Calculated properties

With PBEsol, we obtain for the CGeSi6 (11-20) surface (#156) (3.7 Å thin film) an IP of 5.05 eV.
Calculations on the (11-20) surface of MgZnSe2 (R3m) (12.4 Å film) with LDA yield an IP of 6.00 eV.
Calculations on a sheet of Bi2Te3 (R-3m) (2 layers) with rev-vdW-DF2 yield an IP of 5.24 eV. As measured, Bi2Te3 (R-3m) has an ionisation energy of 5.3 eV (photoemission threshold).
Calculations on a sheet of WS2 with PBEsol yield an IP of 5.74 eV.
Calculations on the (1 0 0) facet of cadmium mercury telluride CdHgTe2 (#31) (9.2 Å thin film) with PBEsol+D3 yield an IP of 5.18 eV.
With PBE, we obtain for the rhombohedral aluminum carbide (11-20) surface (5.0 Å thin film) an IP of 4.64 eV.
Calculations on the In3PAsSb (1 0 0) surface (#44) (4.4 Å thin film) with HSE06 yield an IP of 5.15 eV.
With PBE+D3, we obtain for the orthorhombic magnesium germanium nitride (0 1 0) surface (#33) (16.6 Å thin film) an IP of 5.30 eV.